Calculated properties

formula; symmetry; functional; energy of mixing from TiNi4Ga and NbNi4Ga in the C2/m structure [meV/atom]
TiNbNi8Ga2; P-1; BEEF-vdW; -0.135